Computed values

Within r²SCAN+rVV10, CH₂F₂ adsorbed on Cl-terminated Si(100)-(2×1) with one Cl per dimer atom (undissociated, 0.85 molecules/nm²) is found to have a smallest interatomic distance between non-bonded adsorbate F and surface Cl atoms of 3.20 Å, a maximum change in C–F bond length upon adsorption of 0.003 Å and a maximum change in C–H bond length upon adsorption of -0.001 Å.